Computed values

1. reaction Co(CH2CHCH2)(CO)3* + O* → Co(CH2CHCH2)(CO)2* + CO2* on the Co(0001) surface: harmonic transition-state theory on RPBE//rev-vdW-DF2 (remark: a ligand is bound by another atom than usual; the saddle is only one stage's, and another may be higher; DFT didn't follow the whole path) log10 of the forward rate coefficient in s⁻¹ per surface site at 200 °C, for unit coverages of the reactants -2.7, log10 of the forward rate coefficient in s⁻¹ per surface site at 300 °C, for unit coverages of the reactants 0.0, log10 of the forward rate coefficient in s⁻¹ per surface site at 400 °C, for unit coverages of the reactants 1.8
2. the reaction Mo(PhEt)2* → Mo(cyclo[C(CHCH3)CHCHCHCHCH])(PhEt)* + H* on Mo(110) precovered with 4.6 NH per nm², 1.75 nm² cell, PhEt: ethylbenzene: harmonic transition-state theory on RPBE//rev-vdW-DF2 (remark: the barrier may be far too high, as the path may not begin at the reactant's lowest pose; may be too fast, as any rise to the separated fragments isn't counted; the reactant is unbound in this method, so this means little) base-10 logarithm of the forward reaction rate constant in s⁻¹ at 200 °C 9.6, base-10 logarithm of the forward reaction rate constant in s⁻¹ at 300 °C 10.3, base-10 logarithm of the forward reaction rate constant in s⁻¹ at 400 °C 10.8
3. c-[C(C)CHCHCHCH]* → CHCHCHCHCC* on Rh(100): harmonic transition-state theory on RPBE//rev-vdW-DF2 base-10 logarithm of the forward reaction rate constant in s⁻¹ at 200 °C 4.7, base-10 logarithm of the forward reaction rate constant in s⁻¹ at 300 °C 6.2, base-10 logarithm of the forward reaction rate constant in s⁻¹ at 400 °C 7.2, lg(k_rev/s⁻¹) at 300 °C 7.2
4. Ir(CO)* → Ir* + CO* on the Ir(100) surface: harmonic transition-state theory on RPBE//rev-vdW-DF2 base-10 logarithm of the forward reaction rate constant in s⁻¹ at 200 °C 6.0, base-10 logarithm of the forward reaction rate constant in s⁻¹ at 300 °C 7.1, base-10 logarithm of the forward reaction rate constant in s⁻¹ at 400 °C 7.9, log10 of the reverse rate constant in s⁻¹ at 300 °C, per site at unit coverages 7.4
5. the reaction CN* → C* + N* on Ru/Si-terminated CsCl-type RuSi(110) precovered with 14.4 Si per nm², 0.97 nm² cell: harmonic transition-state theory on rev-vdW-DF2 (remark: this method missed its lab check on clean surfaces' barriers; the surface itself rearranges; an adsorbed state may be short-lived; only an estimate, as no saddle converged) base-10 logarithm of the forward reaction rate constant in s⁻¹ at 200 °C -3.5, base-10 logarithm of the forward reaction rate constant in s⁻¹ at 300 °C -0.9, base-10 logarithm of the forward reaction rate constant in s⁻¹ at 400 °C 0.9
6. Al(C2H5)* → Al* + C2H5* on the Al/Ru-terminated RuAl(110) surface: harmonic transition-state theory on RPBE//rev-vdW-DF2 base-10 logarithm of the forward reaction rate constant in s⁻¹ at 200 °C -0.7, base-10 logarithm of the forward reaction rate constant in s⁻¹ at 300 °C 1.5, base-10 logarithm of the forward reaction rate constant in s⁻¹ at 400 °C 3.1, log10 of the reverse rate constant in s⁻¹ at 300 °C, per site at unit coverages 8.7
7. the reaction Ru(Me-amd)2(CO)2* → Ru(CH3NC(CH3)NCH2)(Me-amd)(CO)2* + H* on Ru(10-15) precovered with 5.9 CH3 per nm², 1.69 nm² cell, Me-amd: N,N'-dimethylacetamidinate: harmonic transition-state theory on r²SCAN+rVV10//rev-vdW-DF2 (remark: the same calculation in rev-vdW-DF2 missed its lab check on clean surfaces' barriers; the layer rearranges into a higher form than its reference, and a lower one may exist; the search may have missed a lower arrangement of the layer; may be too fast, as any rise to the separated fragments isn't counted) base-10 logarithm of the forward reaction rate constant in s⁻¹ at 200 °C 2.3, base-10 logarithm of the forward reaction rate constant in s⁻¹ at 300 °C 4.3, base-10 logarithm of the forward reaction rate constant in s⁻¹ at 400 °C 5.7, log10 of the reactive sticking coefficient at 300 °C, neglecting site blocking by the layer -0.3
8. reaction Co(tmeda)Cl2* → CoCl2* + tmeda* on Si-terminated CoSi2(111) precovered with 8.1 Cl per nm², 1.49 nm² cell, tmeda: tetramethylethylenediamine: harmonic transition-state theory on RPBE//rev-vdW-DF2 (remark: the surface itself rearranges; only an estimate, as no saddle converged; may be too fast, as any rise to the separated fragments isn't counted) base-10 logarithm of the forward reaction rate constant in s⁻¹ at 200 °C -1.4, base-10 logarithm of the forward reaction rate constant in s⁻¹ at 300 °C 1.6, base-10 logarithm of the forward reaction rate constant in s⁻¹ at 400 °C 3.6, log10 of the reactive sticking coefficient at 300 °C, neglecting site blocking by the layer -16.3
9. cleavage of adsorbed TaNI3 into adsorbed TaI3 and one N adatom on the N-terminated (10-11) face of epsilon-TaN: harmonic transition-state theory on RPBE//rev-vdW-DF2 base-10 logarithm of the forward reaction rate constant in s⁻¹ at 200 °C -15.4, base-10 logarithm of the forward reaction rate constant in s⁻¹ at 300 °C -10.5, base-10 logarithm of the forward reaction rate constant in s⁻¹ at 400 °C -7.0, log10 of the reverse rate constant in s⁻¹ at 300 °C, per site at unit coverages -3.2
10. reaction H2* → 2 H* on Ni-terminated δ-Ni2Si(100) (axes b < a < c) precovered with 5.7 Cl per nm², 1.05 nm² of surface per periodic cell: harmonic transition-state theory on optB88-vdW//rev-vdW-DF2 (remark: the same calculation in rev-vdW-DF2 missed its lab check on clean surfaces' barriers; the barrier may be too high, as the path starts above the reactants' lowest state) base-10 logarithm of the forward reaction rate constant in s⁻¹ at 200 °C 8.4, base-10 logarithm of the forward reaction rate constant in s⁻¹ at 300 °C 9.2, base-10 logarithm of the forward reaction rate constant in s⁻¹ at 400 °C 9.7, log10 of the reverse rate constant in s⁻¹ at 300 °C, per site at unit coverages 9.4, log10 of the reactive sticking coefficient at 300 °C, neglecting site blocking by the layer -1.6
11. *CH2CH → *CH2C + *H on NiAl(100) (Al-terminated): harmonic transition-state theory on rev-vdW-DF2 (remark: this method missed its lab check on barriers) base-10 logarithm of the forward reaction rate constant in s⁻¹ at 200 °C -0.7, base-10 logarithm of the forward reaction rate constant in s⁻¹ at 300 °C 1.8, base-10 logarithm of the forward reaction rate constant in s⁻¹ at 400 °C 3.5, log10 of the reverse rate constant in s⁻¹ at 300 °C, per site at unit coverages 2.8
12. reaction Al(C2H5)3Cl* + ZrCpCl2* → Zr(C2H5)CpCl2* + Al(C2H5)2Cl* on Al-terminated D023-ZrAl3(110): harmonic transition-state theory on RPBE//rev-vdW-DF2 (remark: further bonds break past the saddle) log10 of the forward rate coefficient in s⁻¹ per surface site at 200 °C, for unit coverages of the reactants -9.0, log10 of the forward rate coefficient in s⁻¹ per surface site at 300 °C, for unit coverages of the reactants -5.5, log10 of the forward rate coefficient in s⁻¹ per surface site at 400 °C, for unit coverages of the reactants -3.0
13. SiH2OCH(CH3)2(ads) → CH3CH(CH3)O(ads) + SiH2(ads) on mixed-terminated (Si/Ti) Ti5Si3(0001): harmonic transition-state theory on r²SCAN+rVV10//rev-vdW-DF2 (remark: the same calculation in rev-vdW-DF2 missed its lab check on barriers; run without spin, with rev-vdW-DF2's change with spin added; the program warned about an electronic state; the barrier may be too low, as DFT didn't follow the whole path) base-10 logarithm of the forward reaction rate constant in s⁻¹ at 200 °C 7.0, base-10 logarithm of the forward reaction rate constant in s⁻¹ at 300 °C 8.1, base-10 logarithm of the forward reaction rate constant in s⁻¹ at 400 °C 8.9, log10 of the reverse rate constant in s⁻¹ at 300 °C, per site at unit coverages -0.3
14. reaction Al(iPr-amd)I* → AlI* + iPr-amd* on Al/Cu-terminated θ-CuAl2(101), iPr-amd: N,N'-diisopropylacetamidinate: harmonic transition-state theory on optB88-vdW//rev-vdW-DF2 (remark: the same calculation in rev-vdW-DF2 missed its lab check on barriers) base-10 logarithm of the forward reaction rate constant in s⁻¹ at 200 °C -1.1, base-10 logarithm of the forward reaction rate constant in s⁻¹ at 300 °C 1.2, base-10 logarithm of the forward reaction rate constant in s⁻¹ at 400 °C 2.9, log10 of the reverse rate constant in s⁻¹ at 300 °C, per site at unit coverages 4.5
15. CH2NH* → CH2N* + H*, Al/Cu-terminated η2-CuAl(001), axes b < c < a: harmonic transition-state theory on r²SCAN+rVV10//rev-vdW-DF2 (remark: the same calculation in rev-vdW-DF2 missed its lab check on barriers) base-10 logarithm of the forward reaction rate constant in s⁻¹ at 200 °C -4.7, base-10 logarithm of the forward reaction rate constant in s⁻¹ at 300 °C -1.2, base-10 logarithm of the forward reaction rate constant in s⁻¹ at 400 °C 1.2, log10 of the reverse rate constant in s⁻¹ at 300 °C, per site at unit coverages 2.2, common logarithm of the reaction probability per molecule striking the surface from the gas at 300 °C -0.5
16. the reaction Si2Cl6* → SiCl2SiCl3* + Cl* on Ni/Si-terminated NiSi(111) precovered with 6.9 CO per nm², 1.16 nm² cell: harmonic transition-state theory on r²SCAN+rVV10//rev-vdW-DF2 (remark: the same calculation in rev-vdW-DF2 missed its lab check on clean surfaces' barriers; the surface itself rearranges; the barrier may be too low, as DFT didn't follow the whole path; may be too fast, as any rise to the separated fragments isn't counted) base-10 logarithm of the forward reaction rate constant in s⁻¹ at 200 °C -4.3, base-10 logarithm of the forward reaction rate constant in s⁻¹ at 300 °C -1.3, base-10 logarithm of the forward reaction rate constant in s⁻¹ at 400 °C 0.8, log10 of the reactive sticking coefficient at 300 °C, neglecting site blocking by the layer -13.1